Compound & Space group & Case & Method & Remark & Result \\
\hline
delafossite CuAlO2 & R-3m & - & HSE06 & - & theoretical widest gap in the density of states around E$_{F}$ 3.493 eV; theoretical E$_{gap}$ (HOMO-LUMO) 3.493 eV \\
BaO (baria) & - & (10$\bar{1}$0)-oriented film, about 8 Å thick, with Sr for the outermost Ba & PBEsol+SOC & - & ionisation energy 3.23 eV \\
CdCu$_{2}$GeSSe$_{3}$ & Cm & - & PET-OMat-S (machine-learned potential) & - & ΔE$_{f}$ -0.36 eV atom⁻¹ \\
Hf2RuRh & P4/mmm & - & vdW-DF3-opt2 & without LO-TO splitting & maximum zone-center phonon frequency (no LO-TO splitting) 186 cm^-1 \\
La5TlSe3S & Cm & - & r2SCAN & - & volume per atom 29.3 Å³/atom \\
RuPt12Pd3 & P4/mmm & Au substituting for Pt (site 4 of 5), 1 in 24 & HSE06 & - & electronic density of states near the Fermi level (within about 0.4 eV) 1.018 states/eV per atom \\
tetragonal Fe$_{3}$Co$_{2}$Pt$_{7}$Ni$_{2}$ & No. 123 & aluminum substituting for platinum (Al$_{Pt}$) (next to 8 Co and 4 Pt), 7.14% Al & r2SCAN & - & electronic density of states near the Fermi level (within about 0.4 eV) 0.806 states/eV per atom; spin polarization near E$_{F}$ -57.24 %; total spin moment per cell 33.71 μ_B; largest local spin magnetic moment μ$_{spin}$ 3.262 μ_B \\
rhombohedral Be$_{17}$Ta$_{2}$ & No. 166 & neutral beryllium antisite on the tantalum site (Be$_{Ta}$), 38-atom cell & BEEF-vdW & - & electronic density of states near the Fermi level (within about 0.4 eV) 0.156 states/eV per atom \\
(100)-oriented monoclinic HfZr$_{5}$N$_{5}$ surface & No. 12 & 14.5 Å film & r2SCAN & - & electronic density of states near the Fermi level (within about 0.2 eV) 0.429 states/eV per atom \\
trigonal YAgS$_{2}$ & No. 156 & cadmium substituting for silver (Cd$_{Ag}$), 1 in 9 & MACE-MPA-0+D3(BJ) (machine-learned potential) & - & energy of substitution 0.01 eV \\
ramsdellite titanium(IV) oxide & No. 62 & gold substituting for titanium (Au$_{Ti}$), 1 in 8 & HSE06 & - & unit-cell edge length a 9.617 angstrom; lattice parameter b 2.963 angstrom; unit-cell edge length c 4.916 angstrom; avg. dopant–NN distance (6 neighbors) 2.069 angstrom; volumetric strain based on volume per atom 2.756 % \\
BaSnNb2O8 & C2/m & (100) surface, 13.5 Å film & r2SCAN & - & ionisation energy 6.15 eV \\
RbK2Ag3Sb2 & R-3m & Zn substituting for Ag, 1 in 12 & PBEsol & doubtful & energy of substitution 0.57 eV \\
rhombohedral Sc$_{6}$BiO$_{12}$ & No. 148 & neutral interstitial argon atom (Ar$_{i}$), 38-atom cell, from the pure elements & PBEsol & doubtful: a reported test of magnetic order or of stability may not show what is said of it & defect formation energy 3.08 eV \\
Td-tungsten(IV) telluride & - & - & r2SCAN+rVV10 & - & volume per atom 26.3 Å³/atom \\
Mg$_{2}$TaN$_{3}$ & - & (100)-oriented film, about 10 Å thick ({11-20} on the underlying hexagonal axes), with Zn for the outermost Mg & HISS & - & E$_{vac}$ − E$_{CBM}$ 2.91 eV \\
TlCdSbBr6 & P312 & (11-20) surface, 14.3 Å film & rev-vdW-DF2 & - & theoretical direct band gap 2.881 eV \\
NbAu2 & P6/mmm & Y substituting for Nb, 1 in 9 & mBEEF & - & electronic density of states near the Fermi level (within about 0.4 eV) 0.319 states/eV per atom \\
tetragonal GeSi$_{4}$ & No. 119 & neutral vacancy on the silicon sublattice (V$_{Si}$) (site 1 of 5), 50-atom cell, Si-rich & PET-OMat-S (machine-learned potential) & doubtful: a label or description may not fit the structure that was computed & defect formation energy 3.14 eV \\
Ba2PbSrO4 & Cmmm & - & HSE06 & - & θ$_{D}$^el 309.3 K \\
BaWO4 & C2/c & Sn substituting for W, 1 in 4 & HSE06 & doubtful: it includes the strain energy of another functional's geometry & energy of substitution 8.05 eV \\
monoclinic Ca$_{4}$CdAu$_{3}$Zn$_{8}$ & No. 8 & - & MACE-MPA-0 (machine-learned potential) & - & shear modulus (VRH average) 23.33 GPa; Young's modulus (Voigt–Reuss–Hill average) 60.94 GPa; highest zone-center phonon frequency of the computed cell 177.6 cm^-1; mixing energy relative to CaAuZn$_{2}$ and CaCdZn$_{2}$ in the Cmcm structure 5.166 meV per atom; Poisson's ratio (Voigt–Reuss–Hill average) 0.306; polycrystalline longitudinal elastic wave velocity v$_{l}$ 3.435 km/s \\
Sc2InF7 & Cmmm & - & r2SCAN & - & theoretical band gap 3.76 eV \\
cubic TiTaW$_{2}$ & No. 216 & - & MACE-MPA-0 (machine-learned potential) & - & volume per atom 16.6 Å³/atom \\